{"compound": "Ag₂HgAl₂", "space_group": "I4/mmm", "method": "r2SCAN+rVV10", "volumetric mass density [g/cm3]": 8.95, "E_hull (compound itself excluded from the hull) [meV per atom]": 67, "cohesive energy (E_coh) [eV/atom]": 2.88, "DOS(EF) [per eV per atom]": 0.35}
{"compound": "Mg2Ti2WN5", "space_group": "P63/mmc", "method": "r2SCAN", "volumetric mass density [g/cm3]": 6.85, "E_hull (compound itself excluded from the hull) [meV per atom]": 8, "cohesive energy (E_coh) [eV/atom]": 5.91, "DOS(EF) [per eV per atom]": 0.16}
{"compound": "MgSi2O5", "space_group": "Ccc2", "method": "r2SCAN", "volumetric mass density [g/cm3]": 2.31, "cohesive energy (E_coh) [eV/atom]": 6.16}
{"compound": "tungstenite (WS₂)", "space_group": "P6₃/mmc", "method": "r2SCAN+rVV10", "volumetric mass density [g/cm3]": 7.57, "E_hull (compound itself excluded from the hull) [meV per atom]": -916, "cohesive energy (E_coh) [eV/atom]": 5.77, "lab value": "density 7.51 g/cm³, cohesive energy 5.78 eV per atom"}
{"compound": "Ag2Ni3Mn3FePt(AsO4)2(PO4)4", "space_group": "P1", "method": "r2SCAN+U", "volumetric mass density [g/cm3]": 5.25, "E_hull (compound itself excluded from the hull) [meV per atom]": 24}
{"compound": "KBeSb", "space_group": "P63/mmc", "method": "r2SCAN", "volumetric mass density [g/cm3]": 3.40, "E_hull (compound itself excluded from the hull) [meV per atom]": 23, "cohesive energy (E_coh) [eV/atom]": 2.76}
{"compound": "Mg₂B₂N", "space_group": "R-3m", "method": "r2SCAN", "volumetric mass density [g/cm3]": 2.78, "E_hull (compound itself excluded from the hull) [meV per atom]": 285, "cohesive energy (E_coh) [eV/atom]": 4.44, "DOS(EF) [per eV per atom]": 0.31}
{"compound": "CsYFe₄As₄", "space_group": "P4/mmm", "method": "r2SCAN", "volumetric mass density [g/cm3]": 6.02, "E_hull (compound itself excluded from the hull) [meV per atom]": 89, "cohesive energy (E_coh) [eV/atom]": 3.99, "DOS(EF) [per eV per atom]": 0.26}
{"compound": "AlSi₃C₃N", "space_group": "P3m1", "method": "r2SCAN", "volumetric mass density [g/cm3]": 3.23, "E_hull (compound itself excluded from the hull) [meV per atom]": 30, "cohesive energy (E_coh) [eV/atom]": 6.26}
{"compound": "Sr2Cd17", "space_group": "R-3m", "method": "r2SCAN", "volumetric mass density [g/cm3]": 7.81, "E_hull (compound itself excluded from the hull) [meV per atom]": 5, "cohesive energy (E_coh) [eV/atom]": 1.33, "DOS(EF) [per eV per atom]": 0.36}
{"compound": "MgZnSi₂P₄", "space_group": "P222₁", "method": "r2SCAN+rVV10", "volumetric mass density [g/cm3]": 2.83, "E_hull (compound itself excluded from the hull) [meV per atom]": 18, "cohesive energy (E_coh) [eV/atom]": 3.85}
{"compound": "Cu3CdFeGaTa2O12", "space_group": "P-1", "method": "r2SCAN+U", "volumetric mass density [g/cm3]": 7.75, "E_hull (compound itself excluded from the hull) [meV per atom]": 62}
{"compound": "LiWN₂", "space_group": "P6₃/mmc", "method": "r2SCAN+rVV10", "volumetric mass density [g/cm3]": 9.54, "E_hull (compound itself excluded from the hull) [meV per atom]": 108, "cohesive energy (E_coh) [eV/atom]": 5.63, "DOS(EF) [per eV per atom]": 0.44}
{"compound": "RbCrTiV₂O₈", "space_group": "P-1", "method": "r2SCAN+U", "volumetric mass density [g/cm3]": 4.62, "E_hull (compound itself excluded from the hull) [meV per atom]": 8}
{"compound": "β-CdTeO₃", "method": "r2SCAN", "volumetric mass density [g/cm3]": 6.33, "E_hull (compound itself excluded from the hull) [meV per atom]": -13, "cohesive energy (E_coh) [eV/atom]": 3.61, "lab value": "CdTeO3 (cubic): density 5.99 g/cm³"}
{"compound": "CuTiO₃", "space_group": "Ibca", "method": "r2SCAN+U", "volumetric mass density [g/cm3]": 5.03, "E_hull (compound itself excluded from the hull) [meV per atom]": 61}
{"compound": "Tl₄PbBi₃", "space_group": "I4/mmm", "method": "r2SCAN", "volumetric mass density [g/cm3]": 10.87, "cohesive energy (E_coh) [eV/atom]": 2.24, "DOS(EF) [per eV per atom]": 0.607}
{"compound": "CrSi₁₂As₆", "space_group": "R-3", "method": "r2SCAN", "volumetric mass density [g/cm3]": 3.33, "E_hull (compound itself excluded from the hull) [meV per atom]": 338, "cohesive energy (E_coh) [eV/atom]": 3.82, "DOS(EF) [per eV per atom]": 0.20}
{"compound": "AgHgCdInS₄", "space_group": "I-4", "method": "r2SCAN+rVV10", "volumetric mass density [g/cm3]": 5.57, "E_hull (compound itself excluded from the hull) [meV per atom]": 20, "cohesive energy (E_coh) [eV/atom]": 3.04}
{"compound": "Li3CrF6", "space_group": "R3", "method": "r2SCAN+U", "volumetric mass density [g/cm3]": 3.20, "E_hull (compound itself excluded from the hull) [meV per atom]": -11}
{"compound": "Sn₂Ge", "space_group": "P4₃2₁2", "method": "r2SCAN", "volumetric mass density [g/cm3]": 6.19, "E_hull (compound itself excluded from the hull) [meV per atom]": 129, "cohesive energy (E_coh) [eV/atom]": 3.31}
{"compound": "Be₃N₂", "space_group": "P2₁3", "method": "r2SCAN+rVV10", "volumetric mass density [g/cm3]": 2.71, "cohesive energy (E_coh) [eV/atom]": 5.33, "lab value": "Be3N2 (α, cubic, Ia-3): density 2.71 g/cm³ (theoretical)"}
{"compound": "CsK₃Fe₄Si₄O₁₆", "space_group": "P2₁", "method": "r2SCAN+U+rVV10", "volumetric mass density [g/cm3]": 3.31, "E_hull (compound itself excluded from the hull) [meV per atom]": 2}
{"compound": "Hg₂GaCl₅", "space_group": "Cmme", "method": "r2SCAN+rVV10", "volumetric mass density [g/cm3]": 4.08, "cohesive energy (E_coh) [eV/atom]": 2.36}
{"compound": "Os4Al7Ge", "space_group": "P4mm", "method": "r2SCAN", "volumetric mass density [g/cm3]": 10.19, "E_hull (compound itself excluded from the hull) [meV per atom]": 65, "cohesive energy (E_coh) [eV/atom]": 5.62, "DOS(EF) [per eV per atom]": 0.32}
{"compound": "Ti₄O₇", "space_group": "P1", "method": "r2SCAN+U", "volumetric mass density [g/cm3]": 4.26, "E_hull (compound itself excluded from the hull) [meV per atom]": 4, "lab value": "Ti4O7 (triclinic, P-1): density 4.32 g/cm³ (X-ray density)"}
{"compound": "Lu3Pt4", "space_group": "R-3", "method": "r2SCAN", "volumetric mass density [g/cm3]": 15.98, "E_hull (compound itself excluded from the hull) [meV per atom]": -4, "cohesive energy (E_coh) [eV/atom]": 6.39, "DOS(EF) [per eV per atom]": 0.33}
{"compound": "Mg4HgS5", "space_group": "R3m", "method": "r2SCAN", "volumetric mass density [g/cm3]": 3.26, "E_hull (compound itself excluded from the hull) [meV per atom]": 38, "cohesive energy (E_coh) [eV/atom]": 3.56}
{"compound": "Na₃Au₅S₄", "space_group": "R-3m", "method": "r2SCAN", "volumetric mass density [g/cm3]": 7.12, "E_hull (compound itself excluded from the hull) [meV per atom]": 14, "cohesive energy (E_coh) [eV/atom]": 3.29}
{"compound": "Mg3Al4C4Se", "space_group": "R-3m", "method": "r2SCAN", "volumetric mass density [g/cm3]": 3.37, "E_hull (compound itself excluded from the hull) [meV per atom]": 63, "cohesive energy (E_coh) [eV/atom]": 4.71}
{"compound": "K₃Ni₂SbO₆", "space_group": "P6₃/mcm", "method": "r2SCAN+U", "volumetric mass density [g/cm3]": 4.91, "E_hull (compound itself excluded from the hull) [meV per atom]": 4}
{"compound": "Sc₄Zr₃Ge₂N₁₀", "space_group": "P-3m1", "method": "r2SCAN", "volumetric mass density [g/cm3]": 5.46, "E_hull (compound itself excluded from the hull) [meV per atom]": 51, "cohesive energy (E_coh) [eV/atom]": 6.25, "DOS(EF) [per eV per atom]": 0.14}